Calculated properties

r2SCAN meta-GGA gives an interstitial argon atom in Ta2N (P-31m) (in equilibrium with argon at 1 bar, assuming no compound precipitates) (remark: not checked against measurements; the lowest interstitial has a host atom off its site, which may take a high barrier to reach; in the undisturbed crystal it would dissolve less, bind to vacancies more strongly and perhaps move faster) a log10 of the equilibrium concentration of dissolved Ar in atoms per host atom at 100 °C of -167.1, a log10 of the equilibrium concentration of dissolved Ar in atoms per host atom at 400 °C of -95.8 and a log10 of the equilibrium concentration of dissolved Ar in atoms per host atom at 800 °C of -62.7.

r2SCAN+rVV10 on rescaled r2SCAN geometries predicts that an interstitial argon atom in Pd (Fm-3m) (kick-out configuration with Ar on the Pd site, P_Ar = 1 bar, in the absence of compound formation) (remark: not checked against measurements; run without spin, though r2SCAN would give the crystal moments; the small cell strains the interstitial, raising its energy) has a log10 of the equilibrium concentration of dissolved Ar in atoms per host atom at 100 °C of -120.5, a log10 of the equilibrium concentration of dissolved Ar in atoms per host atom at 400 °C of -69.1 and a log10 of the equilibrium concentration of dissolved Ar in atoms per host atom at 800 °C of -45.2.